{"formula": "a-SiO2 with an OH site density of 4.1 sites/nm²", "case": "MoO2Cl2 adsorbed on a full inhibitor layer of methanesulfonic acid (bound by MeSO3H + OH* → CH3SO3* + H2O; 3.4 per nm²), less one molecule per cell,, cell footprint 1.45 nm²", "xc": "r2SCAN+rVV10", "remark": "one patch of a glass that a learned potential made; the slab has a lower form", "shortest distance from the molecule's Mo to an inhibitor's O [Å]": 3.03, "height of the precursor's Mo above the undisturbed layer's top heavy atom [Å]": -0.4, "net Bader charge of the adsorbed molecule [e]": 0.00}
{"formula": "clean Al(111) surface", "case": "N atom (bonded to 2 C and Hf, and to Al of the surface; one of 2 alike) of intact adsorbed Hf(NMe2)4, 0.91 nm⁻² coverage", "xc": "PBEsol ΔSCF on r2SCAN+rVV10 geometries", "remark": "its lab check passed, but had no case like this", "core-level N 1s binding energy (from the Fermi level, calibrated to one measured line) [eV]": 398.89}
{"formula": "W(CO)6 adsorbed on bare Ir(111)", "case": "coverage 0.98 per nm², intact", "xc": "r2SCAN+rVV10", "remark": "at best metastable, as a reacted form is lower in r2SCAN+rVV10", "shortest bond from adsorbate O to surface Ir [Å]": 2.22, "shortest bond from adsorbate C to surface Ir [Å]": 1.94, "largest change in W-C bond length on adsorption [Å]": 0.127, "largest change in C-O bond length on adsorption [Å]": 0.082}
{"formula": "clean Pt(111) surface", "case": "Si atom (in C3H9Si; bonded to 3 C, and to Pt of the surface) of the adsorbed product of the step SiMe3(NMe2) → SiMe3* + NMe2*, 0.94 nm⁻² coverage", "xc": "RPBE ΔSCF on r2SCAN+rVV10 geometries", "remark": "not checked against measurements; the program warned about the relaxation's electronic state; the product may have lower forms", "core-level Si 2p3/2 binding-energy shift (relative to Si bonded to N and 3 C in gaseous SiMe3(NMe2), after adding the adsorbate-free surface's work function) [eV]": -1.02}
{"formula": "SiCl3F adsorbed on the Si-terminated (10-11) surface of hexagonal MoSi2", "xc": "r2SCAN+rVV10//rev-vdW-DF2", "remark": "the same calculation in rev-vdW-DF2 missed its lab check", "adsorption energy (negative if bound) [eV]": -0.42, "formation energy (against HF(g), SiH4(g), HCl(g) and H2(g)) [eV]": -4.28}
{"formula": "extra Na atom in organosilicate glass (SiCOH), CH2 bridge fraction 25%", "case": "charge state 0, ground-state site in each structural model, averaged over models", "xc": "HSE06 on r2SCAN geometries", "remark": "not checked against measurements; the glass is a bond-switching model; charge or spin leaves the guest in some cells; an electronic state is unsure", "solution energy (against a free Na atom) [eV]": 0.03}
{"formula": "reactant complex of the gas-phase protolysis MoH2Cp2 + HCOOH → MoH2(HCOO)Cp + CpH", "case": "singlet state", "xc": "ωB97X-D3(BJ)", "Mo-C distance (bond that the reaction breaks) [Å]": 2.23, "Mo-C Mayer bond order (bond that the reaction breaks)": 2.46, "H-O distance (bond that the reaction breaks) [Å]": 0.99, "H-O Mayer bond order (bond that the reaction breaks)": 0.89, "Mo-O distance (bond that the reaction forms) [Å]": 3.66, "Mo-O Mayer bond order (bond that the reaction forms)": 0.00}
{"formula": "Ga-Zn-O in the amorphous phase (Ga:Zn at. ratio 5:1)", "case": "O atom (bonded to 2 Ga and 2 Zn; 2.66 Å from the defect) at an O vacancy holding two H (charge 0; as two H on metals; the missing O was bonded to 2 Ga and 2 Zn; nearest metals Zn at 1.8 Å, Ga at 2.0 Å, Ga at 2.1 Å, Zn at 2.3 Å and Ga at 3.3 Å)", "xc": "LAK on r2SCAN geometries", "remark": "such values missed their lab check; a learned potential made the glass", "quadrupole coupling C_Q of ¹⁷O [MHz]": -3.13}
{"formula": "a-TiO2 with an OH site density of 4.1 sites/nm²", "case": "reaction Ru(EtCp)2 → Ru(EtCp)* + EtCp* (Ru(EtCp)2 = bis(ethylcyclopentadienyl)ruthenium), in-plane cell area 1.46 nm², pressure of the gas 10 Pa", "xc": "transition-state theory on r2SCAN+rVV10", "remark": "this method missed its lab check on sticking probabilities; a higher saddle may lie on the way; one patch of a glass that a learned potential made; the saddle covers only part of the step; the saddle may be that of another motion; with estimated vibrations", "log10 of the prefactor of the reaction from the adsorbed state in s⁻¹ (250 °C)": 12.0, "log10 of the rate constant of the reaction from the adsorbed state in s⁻¹ (250 °C)": -17.4}
{"formula": "YAG (Al5O12Y3)", "sg": "Ia-3d", "case": "As substitutional on O (AsO)", "xc": "r²SCAN", "distance from the As atom to its nearest neighbour, O (charge +5) [Å]": 1.80, "displacement of the As atom from the lattice site (charge +5) [Å]": 1.24, "distance from the As atom to its nearest neighbour, O (charge +4) [Å]": 1.84, "displacement of the As atom from the lattice site (charge +4) [Å]": 1.31, "distance from the As atom to its nearest neighbour, O (charge +3) [Å]": 1.92, "displacement of the As atom from the lattice site (charge +3) [Å]": 1.34}
{"formula": "amorphous Si3N4 with 4.3×10¹⁴ cm⁻² NH2 and 4.3×10¹⁴ cm⁻² NH", "case": "SiH4 adsorbed, cell footprint 1.16 nm²", "xc": "r2SCAN+rVV10", "remark": "one patch of a glass that a learned potential made; the slab has a lower form", "change in the cell's dipole moment on adsorption (positive if its positive end points outward) [e Å]": -0.13, "zero-point correction to the adsorption energy [eV]": 0.06, "harmonic entropy of adsorption (250 °C, 1 bar) [J/(mol K)]": -121}
{"formula": "HCOOH* → HCO* + OH* on Ni(111)", "xc": "harmonic transition-state theory on r2SCAN+rVV10//rev-vdW-DF2", "remark": "the same calculation in rev-vdW-DF2 missed its lab check on barriers", "log10 of the forward rate constant in s⁻¹ (200 °C)": 7.0, "log10 of the forward rate constant in s⁻¹ (300 °C)": 7.8, "log10 of the forward rate constant in s⁻¹ (400 °C)": 8.5, "log10 of the backward rate constant in s⁻¹ (300 °C, per site at unit coverages)": 3.9, "log10 of the reaction probability per collision from the gas (300 °C)": -1.4}